First-principles data

FePt2Zn [P4/mmm] by GGA-PBEsol → volume per atom 13.7 Å3/atom
S3TeZn4 [Pm] by Stillinger-Weber (force field) → volume per atom 22.2 Å3/atom
Cl6KNa2Y [R3], -1.5% (0001) biaxial strain by MACE-MPA-0 (machine-learned potential) → volume per atom 29.2 Å3/atom
Ga5Al2N5Sb2 [R3m] by MACE-MPA-0 (machine-learned potential) → volume per atom 15.6 Å3/atom
Au2Br3Cs [Cmcm] by GGA-PBEsol → volume per atom 32.0 Å3/atom
Zr3Pt2Si4 [C2/m] by r2SCAN-L → volume per atom 16.8 Å3/atom
Zr2ScRu3 [Immm] by MACE-MPA-0 (machine-learned potential) → volume per atom 17.6 Å3/atom
CdPb4Te5 [I4/mmm], -2% (001) biaxial strain by GGA-PBEsol → volume per atom 31.0 Å3/atom
Al3Ta2Ti2 [R-3m] by HSE → volume per atom 16.4 Å3/atom
Ga2GeIn2Se6Sn [Amm2] by r²SCAN → volume per atom 23.9 Å3/atom
C2HfTi2 [P63/mmc] by GGA-PBEsol → volume per atom 13.1 Å3/atom
ThCr2Si2-type As2BaPd2, 1.5 GPa by PET-OMAD-S (machine-learned potential) → volume per atom 20.3 Å3/atom